First-principles data

r²SCAN gives InAlN2 [R-3m] (biaxial ε∥ = +1.2%, (0001) plane) an energy difference ΔE with respect to the unstrained lattice of 4.679 meV/atom and a direction-averaged in-plane stress σip (positive for tension) of 6.164 GPa.
HSE06 predicts that Mo3N [P6322] has a cell volume per atom of 13 A^3/atom.
PET-OMat-S (machine-learned potential) predicts that Tb2MnCo3Si4 [C222] has a Voigt–Reuss–Hill shear modulus of 82.78 GPa, an isotropic Young's modulus in the Voigt–Reuss–Hill (VRH) scheme of 207.6 GPa, a highest phonon frequency at q = 0 for the cell used in the calculation of 412.4 cm^-1, a TbMn2Si2–TbCo2Si2 mixing energy (I4/mmm endmembers as reference) of 14.32 meV/atom, a ν (Hill average) of 0.254 and a longitudinal sound speed in the polycrystalline material of 5.841 km s⁻¹.
r²SCAN predicts that Pb4HgTeSe4 [I4/m] has a formation energy from the elements of -0.5 eV/atom.
r²SCAN gives Zr2CdC [P63/mmc] an average DOS within approximately ±0.2 eV of the Fermi level of 0.578 states/eV per atom.
HSE06 gives SnGe4SSe4 [R3m] a CBM effective mass of 0.25 m_0.
PBEsol gives Ga6N3PAs2 [P31m] a computed electronic band gap of 0.0 eV.
PBEsol predicts that Ga2NP [P3m1] (+1.2% biaxial strain in the (10-10) plane) has a lattice parameter c of 5.912 Å, a density of 4.861 g/cm3, a mean nearest-neighbor separation of 2.069 Å, a shortest Ga–neighbor distance in the first coordination shell of 1.966 Å, a longest Ga–X distance (X = first-shell neighbor) of 2.381 Å and an ε⊥ (normal to the (10-10) plane) of -0.900 %.